Calculated properties

Formula, Space group, System, Functional, Remark, Result, observed
Ga3P2As, C2/m, "neutral Ga vacancy (next to 1 Ga and 3 P), 36-atom cell", RS-DDH, doubtful, calculated widest gap in the density of states around E_F 0.354 eV; calculated energy gap between occupied and unoccupied states 0.000 eV, -
ordered In0.25Ga0.75As, "Pmm2, orthorhombic", "Al_In, 1 in 4", DD-RSH-CAM, -, calculated widest gap in the density of states around E_F 1.171 eV; calculated energy gap between occupied and unoccupied states 1.171 eV, "In0.25Ga0.75As (alloy, F-43m): band gap = 1.18 eV (film, strained on GaAs, optical measurement)"
InScO3, "R3, rhombohedral", -, AM05, -, calculated widest gap in the density of states around E_F 3.140 eV; calculated energy gap between occupied and unoccupied states 3.140 eV, -
PtCoF6, "R-3, rhombohedral", -, PBEsol+SOC, -, calculated widest gap in the density of states around E_F 0.389 eV; calculated energy gap between occupied and unoccupied states 0.389 eV, -
tetragonal strontium hafnate, -, "H_O (6-fold site), 1 in 18", PBEsol, "doubtful: the moment doesn't fit the electron count, so bands are partly filled on this k-mesh", calculated widest gap in the density of states around E_F 3.949 eV; calculated energy gap between occupied and unoccupied states 0.000 eV, "undoped SrHfO3 (cubic perovskite, Pm-3m): band gap = 6.1 eV"
InGa3Al2N6, P3m1, -, PBE0@PBE, -, calculated widest gap in the density of states around E_F 2.827 eV; calculated energy gap between occupied and unoccupied states 2.827 eV, -
CaSr2P2O8, "R-3m, rhombohedral", "Ge_P, 1 in 8", HSE06, -, calculated widest gap in the density of states around E_F 6.572 eV; calculated energy gap between occupied and unoccupied states 0.510 eV; net spin magnetisation per cell 1 μ_B; largest atomic spin magnetic moment 0.589 μ_B, -
SnPt2SSe5, P3m1, "neutral Se vacancy (site 2 of 5), 36-atom cell", HISS, -, calculated widest gap in the density of states around E_F 0.237 eV; calculated energy gap between occupied and unoccupied states 0.237 eV, -